Simulation summary

We ran r²SCAN+rVV10 on HfRePtSe$_{6}$ in P3m1 and found that its D(E) averaged from about 0.2 eV below to about 0.2 eV above E$_{F}$ is 0.212 states/eV per atom, its spin polarization around the Fermi energy is -9.23 % and its maximum local spin moment is 2.093 Bohr magnetons.
When YNiHgSn$_{2}$ in I-4m2 is calculated with optB86b-vdW, the D(E) averaged from about 0.2 eV below to about 0.2 eV above E$_{F}$ is 0.352 states/eV per atom.
We ran r2SCAN on RuPdP in F-43m and found that its D(E) averaged from about 0.2 eV below to about 0.2 eV above E$_{F}$ is 0.388 states/eV per atom, its mean magnitude of the group velocity on the Fermi surface is 7.287 10⁵ m/s, its intraband plasma frequency ω$_{p}$ (isotropic average) is 6.290 eV and its ρ × λ (directional average) is 9.675 10⁻¹⁶ Ω m².
When Ta4Cr3 in P6/mmm is calculated with SCAN+rVV10, the D(E) averaged from about 0.2 eV below to about 0.2 eV above E$_{F}$ is 0.723 states/eV per atom.
When CaGe in Cmcm (-3% biaxial strain in the (001) plane) is calculated with PBEsol, the D(E) averaged from about 0.2 eV below to about 0.2 eV above E$_{F}$ is 0.430 states/eV per atom, the mean magnitude of the group velocity on the Fermi surface is 3.829 10⁵ m/s, the strain energy is 15.80 meV per atom and the mean in-plane normal stress in the tension-positive convention is -3.723 GPa.
We ran optB88-vdW on YIr$_{2}$Sn in I4/mmm and found that its D(E) averaged from about 0.2 eV below to about 0.2 eV above E$_{F}$ is 0.254 states/eV per atom and its mean magnitude of the group velocity on the Fermi surface is 8.125 10⁵ m/s.
We ran vdW-DF2 on Ti$_{2}$GeC in R3m and found that its D(E) averaged from about 0.2 eV below to about 0.2 eV above E$_{F}$ is 0.520 states/eV per atom and its mean magnitude of the group velocity on the Fermi surface is 3.912 10⁵ m/s.
We ran LDA on Y$_{3}$Ru$_{2}$Cu in P4/mmm and found that its D(E) averaged from about 0.2 eV below to about 0.2 eV above E$_{F}$ is 0.546 states/eV per atom.
We ran HISS+SOC on TiGeSi in Cmmm and found that its D(E) averaged from about 0.2 eV below to about 0.2 eV above E$_{F}$ is 0.428 states/eV per atom.
We ran HSEsol+SOC on Mg$_{3}$In$_{2}$ in P-3m1 (remark: doubtful) and found that its D(E) averaged from about 0.2 eV below to about 0.2 eV above E$_{F}$ is 0.347 states/eV per atom.
We ran LDA on Ti$_{3}$Ga in Pm-3n and found that its D(E) averaged from about 0.2 eV below to about 0.2 eV above E$_{F}$ is 1.197 states/eV per atom.
We ran LAK on Heusler ZrNi2In in Fm-3m and found that its D(E) averaged from about 0.2 eV below to about 0.2 eV above E$_{F}$ is 0.802 states/eV per atom and its mean magnitude of the group velocity on the Fermi surface is 3.399 10⁵ m/s.
We ran LDA on NbRuPtAl in I-4m2 and found that its D(E) averaged from about 0.2 eV below to about 0.2 eV above E$_{F}$ is 0.388 states/eV per atom and its mean magnitude of the group velocity on the Fermi surface is 3.232 10⁵ m/s.
When LiSr2NTe in P4/mmm (on the lattice of LiCa2NTe) is calculated with r2SCAN, the D(E) averaged from about 0.2 eV below to about 0.2 eV above E$_{F}$ is 0.119 states/eV per atom.
When Ag$_{2}$CuAsTe$_{4}$ in I-4 (under biaxial strain of +2% in the (110) plane, other dimensions fixed) is calculated with PBEsol, the D(E) averaged from about 0.2 eV below to about 0.2 eV above E$_{F}$ is 0.398 states/eV per atom, the strain energy is 8.019 meV per atom and the mean in-plane normal stress in the tension-positive convention is 2.105 GPa.
We ran TPSS on Ti$_{2}$WSi$_{6}$ in C222 and found that its D(E) averaged from about 0.2 eV below to about 0.2 eV above E$_{F}$ is 0.278 states/eV per atom.
When NbTiMn$_{4}$ in F-43m (fixed HfTiMn$_{4}$ cell) is calculated with LDA, the D(E) averaged from about 0.2 eV below to about 0.2 eV above E$_{F}$ is 1.803 states/eV per atom and the maximum local spin moment is 0.000 Bohr magnetons.
We ran PBEsol on MgSc4C2S in P-6m2 and found that its D(E) averaged from about 0.2 eV below to about 0.2 eV above E$_{F}$ is 0.553 states/eV per atom.
We ran WC on NiSnTe$_{2}$ in R-3m and found that its D(E) averaged from about 0.2 eV below to about 0.2 eV above E$_{F}$ is 0.682 states/eV per atom and its mean magnitude of the group velocity on the Fermi surface is 6.719 10⁵ m/s.
We ran PBEsol on Ba$_{2}$YZrO$_{6}$ in C2/m ((001) plane strained biaxially by -2.4%) and found that its D(E) averaged from about 0.2 eV below to about 0.2 eV above E$_{F}$ is 0.994 states/eV per atom, its strain energy is 10.25 meV per atom and its mean in-plane normal stress in the tension-positive convention is -4.560 GPa.
We ran r2SCAN on D0a NbNi$_{3}$ ((010) plane strained biaxially by +0.8%) and found that its D(E) averaged from about 0.2 eV below to about 0.2 eV above E$_{F}$ is 0.625 states/eV per atom, its strain energy is 2.003 meV per atom and its mean in-plane normal stress in the tension-positive convention is 3.289 GPa.
When TaPt$_{5}$ in Cmmm (under an applied pressure of 8 GPa) is calculated with HSE06, the D(E) averaged from about 0.2 eV below to about 0.2 eV above E$_{F}$ is 0.544 states/eV per atom.
When LaPtSn in P-6m2 ((11-20) plane strained biaxially by -2.4%) is calculated with rMS-RPBEl, the D(E) averaged from about 0.2 eV below to about 0.2 eV above E$_{F}$ is 0.467 states/eV per atom, the mean magnitude of the group velocity on the Fermi surface is 4.594 10⁵ m/s and the mean in-plane normal stress in the tension-positive convention is -2.407 GPa.
We ran LDA (VWN) on ZrPt$_{4}$Sn in F-43m and found that its D(E) averaged from about 0.2 eV below to about 0.2 eV above E$_{F}$ is 0.514 states/eV per atom.